{"compound": "orthorhombic magnesium heptaboride (MgB₇)", "space_group": "Imma, orthorhombic", "method": "BEEF-vdW", "E_form [eV per atom]": -0.13}